Simulation summary

Crystal, Symmetry, Theory, Valence split off energy [eV], Valence spin splitting [meV], Valence spin splitting coefficient α [eV Å], Conduction spin splitting [meV]
Ca2MgAs2, Cmc21, r2SCAN with spin–orbit coupling, 0.23, 36, 0.41, 0.00